Simulation summary

Task: estimate the MACE-MPA-0 (machine-learned potential) result for AuSnBi (space group No. 156) (remark: without LO-TO splitting).
Answer: highest zone-center phonon frequency 121 cm⁻¹

Task: estimate the PET-OMat-S (machine-learned potential) result for InGaAl5P7 (space group R3m) (remark: without LO-TO splitting).
Answer: highest zone-center phonon frequency 462 cm⁻¹

Q: What does r²SCAN+D3(BJ) give for Si2HCl5 (space group No. 14) (under 0.5 GPa pressure) (remark: without LO-TO splitting)?
A: The highest zone-center phonon frequency is 2288 cm⁻¹.

Q: What does BEEF-vdW give for Pb2CdSeO6 (space group No. 225) (remark: without LO-TO splitting)?
A: The highest zone-center phonon frequency is 674 cm⁻¹.

Q: What does LDA give for LiLuNiSi (space group No. 216) (remark: without LO-TO splitting)?
A: The highest zone-center phonon frequency is 434 cm⁻¹.

Task: estimate the PET-OMAD-S (machine-learned potential) result for Ti6GaSn (space group Pmm2) (remark: without LO-TO splitting).
Answer: highest zone-center phonon frequency 290 cm⁻¹

Task: estimate the MACE-MPA-0 (machine-learned potential) result for CuVAl (space group No. 107) (remark: without LO-TO splitting).
Answer: highest zone-center phonon frequency 316 cm⁻¹

Q: What does PET-OMat-S (machine-learned potential) give for NiFe8Pt (space group No. 65) (remark: without LO-TO splitting)?
A: The highest zone-center phonon frequency is 294 cm⁻¹.

Task: estimate the MACE-MPA-0 (machine-learned potential) result for TiNi5Cu10 (space group Cmmm) (remark: without LO-TO splitting).
Answer: highest zone-center phonon frequency 260 cm⁻¹

Q: What does PET-OMat-S (machine-learned potential) give for ZrNi2Cu3 (space group No. 191) (remark: without LO-TO splitting)?
A: The highest zone-center phonon frequency is 354 cm⁻¹.

Task: estimate the r2SCAN result for BaPd5 (space group No. 216) (remark: without LO-TO splitting).
Answer: highest zone-center phonon frequency 248 cm⁻¹

Task: estimate the EAM (force field) result for TiTa3Co7Cu (space group No. 156) (remark: without LO-TO splitting).
Answer: highest zone-center phonon frequency 403 cm⁻¹

Q: What does r2SCAN give for Cd2HfZrN4 (space group No. 10) (remark: without LO-TO splitting)?
A: The highest zone-center phonon frequency is 626 cm⁻¹.

Task: estimate the PET-MAD-S 1.6 (machine-learned potential) result for Hf2Ti2NbN5 (space group No. 166) (remark: without LO-TO splitting).
Answer: highest zone-center phonon frequency 564 cm⁻¹

Q: What does SevenNet-l3i5 (machine-learned potential) give for Sr2MoCdO6 (space group Fm-3m) (remark: without LO-TO splitting)?
A: The highest zone-center phonon frequency is 813 cm⁻¹.

Task: estimate the PET-OMat-S (machine-learned potential) result for PtZn2Ga (space group No. 194) (remark: without LO-TO splitting).
Answer: highest zone-center phonon frequency 221 cm⁻¹

Task: estimate the SevenNet-0 (machine-learned potential) result for Fe3GeO4 (space group No. 121) (remark: not the ground state; without LO-TO splitting).
Answer: highest zone-center phonon frequency 393 cm⁻¹

Task: estimate the PET-OMat-S (machine-learned potential) result for Ca2BiInS5 (space group No. 36) (remark: without LO-TO splitting).
Answer: highest zone-center phonon frequency 355 cm⁻¹

Q: What does PBEsol give for HfV2N (space group No. 65) (remark: without LO-TO splitting)?
A: The highest zone-center phonon frequency is 647 cm⁻¹.

Q: What does PET-OMAD-S (machine-learned potential) give for NbWSi2C4 (space group No. 156) (remark: without LO-TO splitting)?
A: The highest zone-center phonon frequency is 776 cm⁻¹.

Q: What does PET-OMat-S (machine-learned potential) give for Ta3VIr2 (space group No. 42) (remark: without LO-TO splitting)?
A: The highest zone-center phonon frequency is 252 cm⁻¹.

Q: What does MACE-MPA-0 (machine-learned potential) give for Ga3Al2PSb4 (space group R3m) (remark: without LO-TO splitting)?
A: The highest zone-center phonon frequency is 334 cm⁻¹.

Task: estimate the PBEsol result for ZrPt5Cu2 (space group I4/mmm) (remark: without LO-TO splitting).
Answer: highest zone-center phonon frequency 223 cm⁻¹

Q: What does PBEsol give for Mn2FeNi2CoAl2 (space group P-4m2) (remark: without LO-TO splitting)?
A: The highest zone-center phonon frequency is 363 cm⁻¹.